formula & system & functional & remark & E$_f$(q = 0) relative to the neutral as-built site [eV] \\
\hline
a regular O atom (as a self-trapping site) near the interface of amorphous HfO2 on amorphous InGaZn4O7 & 2.3 Å into the amorphous InGaZn4O7 from interface 1, at a site bonded to 1 Ga + 1 In + 1 Zn, Fermi level at the VBM of amorphous InGaZn4O7 & HISS & one site in one model; not checked against measurements & 0.00 \\